Calculated properties

## K2RhO3 (P6_3/mcm)
r²SCAN results
number of electrons in occupied 3p states per K atom: 5.9
K 3p-band center vs. VBM (occupied states): -13.29 eV
number of electrons in occupied 4d states per Rh atom: 7.0
Rh 4d-band center vs. VBM (occupied states): -2.85 eV
number of electrons in occupied 2p states per O atom: 5.0
O 2p-band center vs. VBM (occupied states): -2.94 eV

## V4O3F9 (P1)
r²SCAN+U results
me*: 12.00 m₀

## TlCePdSe3 (P2_1/m)
r²SCAN+rVV10 results
Tl-6s N(EF) per eV per Tl atom: 0.021
Tl-6p N(EF) per eV per Tl atom: 0.025
Ce-5d N(EF) per eV per Ce atom: 0.060
Ce-4f N(EF) per eV per Ce atom: 0.45
Pd-4d N(EF) per eV per Pd atom: 0.47
Se-4p N(EF) per eV per Se atom: 0.18

## AgZnGa2 (C2/c)
r²SCAN results
product of resistivity and electron mean free path along the least favourable axis: 14.4 ×10⁻¹⁶ Ω m²

## Ba2MgAl3Ge4 (P-4m2)
r²SCAN results
zz component of the Ba electric-field-gradient tensor in its principal axis system: 2.38 ×10²¹ V/m²
asymmetry parameter of the electric field gradient at Ba: 0.36
Ba quadrupolar coupling magnitude: 13.6 MHz
highest pure quadrupole resonance frequency of barium: 6.94 MHz
zz component of the Mg electric-field-gradient tensor in its principal axis system: 0.00 ×10²¹ V/m²

## RbBiIF3 (C2/m)
r²SCAN results
minimum Bi–F interatomic distance: 2.08 Å
minimum Rb–F interatomic distance: 2.77 Å
minimum I–F interatomic distance: 3.50 Å

## Bi2Pd(SeO3)4 (P2_1/c)
r²SCAN results
energy above the ground-state hull: 0.0 meV/atom
cohesive energy: 3.74 eV per atom
density ρ: 5.71 g cm⁻³
formation energy per atom including spin-orbit coupling: -0.898 eV per atom

## Y2RuGa4Ge2 (I4/mmm)
r²SCAN results
interband part of Im ε(ω) at a photon energy of 0.5 eV: 36
interband part of Im ε(ω) at a photon energy of 0.75 eV: 36
interband part of Im ε(ω) at a photon energy of 1 eV: 23
interband part of Im ε(ω) at a photon energy of 1.25 eV: 20
interband part of Im ε(ω) at a photon energy of 1.5 eV: 21
interband part of Im ε(ω) at a photon energy of 2 eV: 18

## SrAlIO6 (P-31c)
r²SCAN results
volume: 13.2 Å³/atom

## Zr3PdPt2In2Ga (Amm2)
r²SCAN results
density of states at the Fermi energy: 0.26 per eV per atom

## Hf3Ti3NiSb2 (P-62m)
r²SCAN results
Ti quadrupolar coupling magnitude: 20.9 MHz
highest pure quadrupole resonance frequency of titanium: 4.15 MHz
zz component of the Ni electric-field-gradient tensor in its principal axis system: 6.01 ×10²¹ V/m²
asymmetry parameter of the electric field gradient at Ni: 0.03
Ni quadrupolar coupling magnitude: 23.5 MHz
highest pure quadrupole resonance frequency of nickel: 11.8 MHz

## Y2AcIn3Te6 (C2/m)
r²SCAN+rVV10 results
mean atoms-in-molecules (AIM) basin volume for Y: 16.9 Å³
mean atoms-in-molecules (AIM) basin volume for In: 30.4 Å³
mean atoms-in-molecules (AIM) basin volume for Ac: 27.1 Å³
mean atoms-in-molecules (AIM) basin volume for Te: 45.0 Å³

## Zn2Ga7Al2 (C2/m)
r²SCAN results
zz component of the Zn electric-field-gradient tensor in its principal axis system: -1.27 ×10²¹ V/m²
asymmetry parameter of the electric field gradient at Zn: 0.68
Zn quadrupolar coupling magnitude: 3.75 MHz
highest pure quadrupole resonance frequency of zinc: 1.05 MHz
zz component of the Al electric-field-gradient tensor in its principal axis system: -1.20 ×10²¹ V/m²
asymmetry parameter of the electric field gradient at Al: 0.68

## Zn2SnGeP4 (I-4)
GW (G₀W₀@r²SCAN) results
computed Eg^dir: 2.01 eV
QP renormalization factor Z_VBM: 0.77
quasiparticle residue at the bottom of the conduction band: 0.78
computed energy gap including spin-orbit interaction: 1.91 eV
computed minimum vertical band gap in the presence of SOC: 1.98 eV

## CrP2O7 (P2_1/c)
r²SCAN+U shifted to the HSE06 gap results
computed absorption threshold measured from the band-gap energy: 0.41 eV
photon energy at which the direct absorption coefficient reaches 10 μm⁻¹: 2.48 eV
absorption coefficient at 589 nm from direct transitions: 0.44 per μm
ideal solar conversion efficiency of a 0.5 micron thick PV cell without phonon-assisted absorption: 15.5 %

## Tl6MnCl8 (Fm-3m)
r²SCAN+U+rVV10 results
avg. spin mag. moment per Mn (own + induced): 5 μ_B

## ScNbSb (Pnma)
r²SCAN results
plasma frequency ωp: 2.79 eV
root mean square (RMS) electron velocity on the Fermi surface: 3.73 ×10⁵ m/s
ρ0λ product: 24.1 ×10⁻¹⁶ Ω m²
minimum plasma energy ħω_p: 2.18 eV
maximum plasma frequency: 3.33 eV
ρ0λ along the best axis: 16.2 ×10⁻¹⁶ Ω m²

## FrAlH4 (I4_1/amd)
r²SCAN results
me*: 0.64 m₀

## Sr2PtCl8 (C2/m)
r²SCAN+rVV10 results
volume: 28.8 Å³/atom

## H3PO3 (Pna2_1)
r²SCAN+rVV10 results
E_f: -1.41 eV per atom
observed: formation enthalpy = -230.5 kcal/mol (relative to white phosphorus)

## Ba6Sc2Al4O15 (P2/c)
r²SCAN results
bulk modulus B: 107 GPa

## CaPbAc2O6 (P2_1/c)
r²SCAN results
zz component of the Ca electric-field-gradient tensor in its principal axis system: 0.56 ×10²¹ V/m²
asymmetry parameter of the electric field gradient at Ca: 0.43
Ca quadrupolar coupling magnitude: 0.548 MHz
highest pure quadrupole resonance frequency of calcium: 0.115 MHz
zz component of the Pb electric-field-gradient tensor in its principal axis system: -5.22 ×10²¹ V/m²
asymmetry parameter of the electric field gradient at Pb: 0.92

## Y3MgN (R-3c)
r²SCAN results
computed band-gap energy: 0.00 eV

## PtS2Cl6 (P-1)
r²SCAN+rVV10 results
energy spacing of the two uppermost valence bands: 0.32 eV